Calculated properties

Within r2SCAN, NaO6Sr3Ta [R-3c] (calculated at 300 K) is found to have a lattice thermal conductivity within one 100 nm grain (a) of 2.9 W/(m K), a lattice thermal conductivity within one 100 nm grain (b) of 2.9 W/(m K) and a lattice thermal conductivity within one 100 nm grain (c) of 3.3 W/(m K).
Within r2SCAN, NbO2 [I41/a] (calculated at 600 K) is found to have a frequency below which heat is carried (50%) of 80 cm-1 and a frequency below which heat is carried (90%) of 221 cm-1.
N2OSrW [Pca21] was studied in r2SCAN, where its refractive indices for light polarised (along a) equals 2.952, its refractive indices for light polarised (along b) equals 2.731 and its refractive indices for light polarised (along c) equals 2.589.
Within r²SCAN+rVV10, Ag2MnSe4Sn [Pmn21] is found to have a rms displacement at 298 K (Sn, a) of 0.128 Å, a rms displacement at 298 K (Sn, b) of 0.132 Å, a rms displacement at 298 K (Sn, c) of 0.124 Å, a rms displacement at 298 K (Se, a) of 0.163 Å, a rms displacement at 298 K (Se, b) of 0.147 Å and a rms displacement at 298 K (Se, c) of 0.144 Å.
Within r2SCAN, NaO12Sb3Sr4 [P21/c] is found to have a rms displacement along one axis at 298 K (Na) of 0.081 Å, a rms displacement along one axis at 298 K (Sr) of 0.088 Å, a rms displacement along one axis at 298 K (Sb) of 0.057 Å and a rms displacement along one axis at 298 K (O) of 0.091 Å.
Ag2F8Zn3 [C2/m] was studied in r2SCAN, where its formation energy equals -2.1 eV per atom.
Within r²SCAN+rVV10, ordered Mg0.75Hg0.25Se [Pmn21] is found to have a formation energy of -1.1 eV per atom.
CuAl2-type AgIn2 was studied in r2SCAN (remark: without LO-TO splitting), where its highest zone-center phonon frequency equals 170 cm⁻¹.
Within r2SCAN, NiSiTh [I41md] is found to have an electron phonon coupling lambda of 0.61, a three lowest branches share of lambda of 26 %, a superconducting temperature of 2.3 K, a superconducting temperature anisotropic of 2.3 K, a superconducting temperature by McMillan's formula of 2.6 K and a superconducting temperature by Allen and Dynes formula of 2.7 K.
Be2SnGeAs4 [I-4] (at 600 K) was studied in r2SCAN, where its median free path (heat carriers) equals 120 nm, its median speed (heat carriers) equals 2.6 km/s and its median lifetime (heat carriers) equals 41 ps.
P-type carriers in alpha-AlH4Na was studied in r²SCAN + SOC, where its Seebeck coefficient at 600 K (doping 1e+18 per cm³) equals 823 μV/K, its Seebeck coefficient at 600 K (doping 1e+19 per cm³) equals 625 μV/K, its Seebeck coefficient at 600 K (doping 1e+20 per cm³) equals 426 μV/K and its Seebeck coefficient at 600 K (doping 1e+21 per cm³) equals 228 μV/K.
Within r2SCAN, Y2CF2 [P-3m1] is found to have a mean phonon frequency (Y) of 175 cm-1, a mean phonon frequency (C) of 453 cm-1 and a mean phonon frequency (F) of 277 cm-1.